DFT results

At the r²SCAN+rVV10 level, GeAsTe (Pnna) (temperature: 300) shows a highest principal lattice thermal conductivity (LTC) at 300 K from an r2SCAN phonon BTE calculation of 3.33 W/(m·K), an isotopically pure average lattice thermal conductivity at 300 K (r2SCAN, BTE) of 2.44 W/(m·K), a four-phonon scattering fraction for heat-carrying modes at 300 K from the Boltzmann transport equation with r2SCAN of 9.1 %, a r2SCAN BTE mean free path Λ_50 at 50% thermal conductivity accumulation at 300 K of 41.9 nm, a κ_ph,a (300 K, r2SCAN BTE) of 3.33 W/(m·K) and a lattice thermal conductivity along the b axis at 300 K (BTE, r2SCAN) of 3.23 W/(m·K).
At the r2SCAN level, Ca4MgNi3H12 (Im-3m) shows an average volume per atom of 9 Å^3/atom.
According to r²SCAN, at 300 K with vibrations, Er2O2(SO4) (C2/c) has a mean atomic volume at T = 300 K (r²SCAN, lattice vibrations included) of 11.51 Å^3/atom.
At the r²SCAN+rVV10 level, the (11-20) surface of La3BiO2Se (R3m) shows an ionization potential of 3.3 eV.
At the r2SCAN level, Mn3Al22C14 (P2/c) shows a formation energy per atom of -0.2 eV atom⁻¹.
At the perturbation theory (r²SCAN) level, FeOCl-type zirconium nitride iodide (temperature: 900, bands: hse06, carriers: electrons, doping: 18) shows an electronic dielectric constant supplied to AMSET of 6.0.
According to PBE0, NaScTi2O6 (R-3) has a theoretical minimum direct energy gap of 6.16 eV, a density of 3.24 g/cm3 and an energy above the convex hull of competing phases of 44 meV atom⁻¹.
At the r²SCAN+rVV10 level, KAu11Ga20 (P-3m1) shows a current spin polarisation (positive for majority spin) of 0.00 %, a r.m.s. velocity on the Fermi surface of 8.37 10⁵ m/s, a smallest principal value of the plasma frequency tensor of 0.88 eV, a resistivity–mean free path product of 18.6 10⁻¹⁶ Ω m², a best-axis resistivity scaling figure of merit ρ_0 × λ of 12.6 10⁻¹⁶ Ω m² and a ρλ figure of merit along the least favorable axis of 415.9 10⁻¹⁶ Ω m².
According to r2SCAN, Y4Rh7As6 (Im-3m) has a bulk elastic modulus of 148 GPa.
According to r2SCAN, α-molybdenum diboride has a modulus of elasticity in shear of 171.6 GPa and a Young's modulus (Y) of 435 GPa. Experiment gives MoB2 (phase not stated) a Young's modulus of 569 GPa.
According to Boltzmann equation in r²SCAN, Li8ZrW6N12 (P-31m) (temperature: 300) has a mean relative phonon linewidth at 300 K (r2SCAN) of 0.5 %.
At the r2SCAN level, LaYSb2Se6 (Pmn21) shows a density of 5.70 g/cm3 and a cohesion energy of 4.05 eV atom⁻¹.
According to r2SCAN, Co3RhSn3Ge3Te6 (R3) has a highest principal lattice thermal conductivity (LTC) at 300 K from an r2SCAN phonon BTE calculation of 5.28 W/(m·K).
According to HSE06, ZnSb2 (Pna21) has a theoretical VBM–CBM gap of 1.2 eV.
At the r²SCAN, for the best-conducting or the mean polarisation level, Cs2K5GaAs2 (C2/m) (wavelength: 555, thickness: 200) shows a lowest plasmon energy (best-conducting or mean polarization) of 1.53 eV.
At the r2SCAN level, ordered Sn0.5Ge0.5Se0.5S0.5 (Pmn21) shows an energy separation to the next conduction band at the CBM of 1.88 eV, a smallest separation ΔE_min to the next band for near-edge hole states of 0.07 eV, an effective hole mass m_h* along the direction of smallest mass of 0.34 m_0, a hole effective mass in the heaviest direction of 2.16 m_0, an absolute VBM offset between spin channels of 0.00 eV and a splitting between the top two valence bands at the VBM of 0.53 eV.
According to r²SCAN+rVV10, Ba3ScTe5 (P63/mcm) has a magnetic moment per atom of 0.0 μB per atom.
According to r2SCAN, MgCu2Ge (Cmcm) has an electron-phonon resistivity at 300 K along the direction of highest conductivity of 7.15 micro-ohm cm, a resistivity anisotropy ρ_max/ρ_min of 3.98, a ρ_ph(77 K) from Ziman's formula with r2SCAN of 1.89 micro-ohm cm, a r2SCAN phonon-limited TCR at 300 K of 0.357 % per K, an electron transport lifetime τ_tr at 300 K (Drude model, r2SCAN) of 12.5 fs and a Drude plasma frequency calculated with r2SCAN of 6.02 eV.
According to HSE06, triclinic bismuth tantalate has a magnetic moment per atom of 0.0 μB per atom.
According to HSE06, MgAlIrS4 (Imma) has a theoretical minimum direct energy gap of 1.52 eV and a theoretical band gap including spin-orbit coupling of 1.52 eV.
According to r²SCAN+rVV10, Se8S (C2) has a κ_ph,a (300 K, r2SCAN BTE) of 0.68 W/(m·K), a lattice thermal conductivity along the b axis at 300 K (BTE, r2SCAN) of 0.64 W/(m·K), a κ_L along c at 300 K (r2SCAN-BTE) of 3.47 W/(m·K), a r2SCAN BTE mean free path Λ_50 at 50% thermal conductivity accumulation at 300 K of 8.8 nm, an isotopically pure average lattice thermal conductivity at 300 K (r2SCAN, BTE) of 1.62 W/(m·K) and a four-phonon scattering fraction for heat-carrying modes at 300 K from the Boltzmann transport equation with r2SCAN of 14.4 %.
According to r2SCAN, Li16Cu5Al11 (I-43m) has an average volume per atom of 14 Å^3/atom.
According to r2SCAN, K3HTe (Pm-3m) has a magnetic moment per atom of 0.0 μB per atom.
At the PBEsol, for the best-conducting or the mean polarisation level, Cu37Ga9Si6 (R3m) (wavelength: 633, thickness: 10) (remark: above a zero of ε1 at 0.63 eV that is too damped to count) shows a lowest plasmon energy (best-conducting or mean polarization) of 15.01 eV.
At the r2SCAN level, the (001) surface of Hf2NiPdGe2 (P-4m2) (ISPIN = 1) (remark: may be polar) shows an E_surf of 1.8 J/m².
At the r2SCAN level, PaGe (C2/m) shows a bulk elastic modulus of 97 GPa.
According to r2SCAN, the (100) surface of IrO2 (Pa-3) has a WF of 5.5 eV.
According to r2SCAN, Fe7Ru2Si9 (P-3m1) has a modulus of elasticity in shear of 125 GPa and a Young's modulus (Y) of 325 GPa.
At the r2SCAN level, HoTaB4 (P6/mmm) (remark: 4f levels left out) shows a theoretical VBM–CBM gap of 0.0 eV.
At the r²SCAN+rVV10 level, ordered Hg0.5Cd0.25Zn0.25Te (I-42m) shows a magnetic moment per atom of 0.0 μB per atom.
According to r²SCAN+rVV10, Ba8Rh2Pt (C2/m) has an average volume per atom of 46 Å^3/atom.
At the r²SCAN+rVV10 level, Ba3CaTe2S3 (P63/m) shows an average volume per atom of 31 Å^3/atom.